According to r²SCAN, ScBeB (P63/mmc) has a density of 3.09 g/cm³, an energy above competing phases of 135 meV/atom, a cohesive energy of 5.07 eV/atom and a states at Fermi level of 0.38 per eV per atom.
According to r2SCAN, for the best-conducting or the mean polarisation, BaN2 (No. 152) (wavelength: 633, thickness: 10) has an energy of the lowest plasmon for the best-conducting or the mean polarisation of 2.52 eV.
According to r²SCAN, KBaNbO4 (Pnma) has a magnetic moment of 0.00 μB/atom.
According to optB86b-vdW, MgPtI6 (No. 149) has a magnetic moment of 0.00 μB/atom.